First-principles data

Compound & Case & Functional & Remark & Result \\
\hline
(101)-oriented α-cristobalite SiO2 with a single-silanol surface concentration of 4.9 × 10¹⁴ cm⁻² & C atom (in C11H13Hf; bonded to H, 2 C and Hf; one of 10 alike) of the adsorbed product of the step O-H* + HfCp2Me2 → O-Hf(C5H5)2Me* + CH4, adsorbate coverage of 0.61 per nm² & PBEsol ΔSCF on r2SCAN+rVV10 geometries & its lab check passed, but had no case like this; the product may have lower forms & C 1s binding energy (referenced to the vacuum level of the adsorbate-free surface, calibrated to one measured line) 290.21 eV \\
clean Mo(110) & C atom (in C2H6N; bonded to 3 H and N; one of 2 alike) of the adsorbed product of the step SiMe3* → SiMe2* + Me* (earlier: SiMe3(NMe2) dissociates at its bond to NMe2), adsorbate coverage of 0.89 per nm² & RPBE ΔSCF on r2SCAN+rVV10 geometries & its lab check passed, but had no case like this; the product may have lower forms & C 1s binding energy (referenced to the Fermi level, calibrated to one measured line) 285.37 eV \\